the aqueous reaction HF + H4O6Si2 (SMILES O[Si]1(O)O[Si](O)(O)O1) → Si(OH)3(OSiF(OH)2), undissociated molecules at 1 mol/L in pure water, no explicit solvent by r²SCAN-D4/SMD//B3LYP-D4 (remark: checked against only a few measurements; the continuum hydrates HF too weakly) → free energy of reaction ΔGr (T = 25 °C) -116.9 kJ mol⁻¹
diamond (C), Se at a substitutional site (SeC), neutral charge state, defect density 1×10²⁰ cm⁻³ by HSE06 (partly with r²SCAN force constants) + T-matrix and Boltzmann transport (remark: the same calculation in r2SCAN missed its lab check; from a small supercell, whose images affect the defect strongly; rough, as an atom is too loosely held to be harmonic; rough, as it relaxed to another structure than r2SCAN's; that move may be an artifact of one k-point; rough, as its distortion may be an artifact of one k-point) → ⟨τph-def⁻¹⟩ at 4 THz (mass difference only) 1.8 ns⁻¹, ⟨τph-def⁻¹⟩ at 6 THz (mass difference only) 16 ns⁻¹, ⟨τph-def⁻¹⟩ at 8 THz (mass difference only) 170 ns⁻¹, ⟨τph-def⁻¹⟩ at 12 THz (mass difference only) 210 ns⁻¹, ⟨τph-def⁻¹⟩ at 16 THz (mass difference only) 74 ns⁻¹, ⟨τph-def⁻¹⟩ at 24 THz (mass difference only) 75 ns⁻¹
NH3 adsorbed on dried amorphous SiO2, with strained, exposed Si and 1.4 free OH per nm², coverage 0.69 per nm², intact by r²SCAN+rVV10 (remark: one small patch, and a learned potential made the glass; the surface is metastable, as it has a lower form) → min. d(N–Si), adsorbate N to surface Si 1.90 Å, largest N-H bond length change upon adsorption 0.005 Å
amorphous HfO2 with 6.7 OH/nm², reaction O-H* + HfCp2Me2 → O-Hf(C5H5)Me2* + CpH (HfCp2Me2 = bis(cyclopentadienyl)dimethylhafnium) at a full inhibitor layer of trimethoxy(propyl)silane (bound by Si(nPr)(OMe)3 + H* → SiC5H13O2* + CH4O; 2.5 per nm²), 1.19 nm² supercell by optB88-vdW//r²SCAN+rVV10 (remark: not checked against measurements; from a constrained structure, not a true saddle; one patch of a glass that a learned potential made; other bonds change too) → transition-state energy relative to the separated reactants 3.06 eV, transition-state energy relative to the adsorbed state 3.95 eV, change in transition-state energy due to the inhibitor (inhibited − uninhibited, most favorable site on each) 3.15 eV
amorphous InGaZnO4 (cooled at 270 K/ps), 24 Zn atoms, defect-free, quenched sample 2 by r2SCAN (remark: not checked against measurements; a learned potential made the glass) → average initial-state chemical shift in Zn 1s binding energy for the 19 sites that are 4-fold coordinated by oxygen, referenced to the mean over all zinc sites -0.01 eV, average initial-state chemical shift in Zn 1s binding energy for the 3 sites that are 5-fold coordinated by oxygen, referenced to the mean over all zinc sites -0.30 eV
breakup of the loosely bound anionic complex NClBr⁻ into free Br⁻ and neutral NCl in vacuum by ωB97M-V//ωB97X-D3(BJ) (remark: not checked against measurements) → fragmentation energy at 0 K 0.41 eV
reaction Ir(MeCp)(cod)* + O* → Ir(cod)* + cyclo[C(CH3)(O)CHCHCHCH]* on Ir(111), cod: 1,5-cyclooctadiene by optB88-vdW//rev-vdW-DF2 (remark: the same calculation in rev-vdW-DF2 missed its lab check; the path may rise further; only an estimate, as no saddle converged) → energy barrier measured from the isolated adsorbed reactants 0.45 eV
corundum-type Ga2O3 by r2SCAN → d_Ga–O (3 nearest O) 1.93 Å, k_stretch(Ga–O) for the 3 nearest O atoms 6.8 eV/Å², interatomic distance r between Ga and its 4th–6th closest O atoms 2.07 Å, Ga–O stretching force constant for the 4th to 6th nearest O atoms 1.5 eV/Å²